DFT (r2SCAN) gives the (103) facet of Mn5B3 (I4/mcm) a surface formation energy of 2.50 J m-2.
derived from r2SCAN and from diffusion Monte Carlo on cohesion (with LDA's fixed nodes) predicts that Mg3Si9B36C (R3m) has a DMC atomization energy per unit volume of 0.574 eV/Å³.
a learned potential (on structures that it relaxed and DFT didn't) predicts that LiCaN (Pnma) (ion: Li, by: vacancy, directions: 1) has a diffusion barrier of lithium vacancies along the easiest route, computed with a machine-learning force field (MLFF) of 0.00 eV.
DFT (r2SCAN) predicts that the (201) surface of MnCo2Ga4 (P4/mmm) has a surface formation energy of 1.57 J m-2.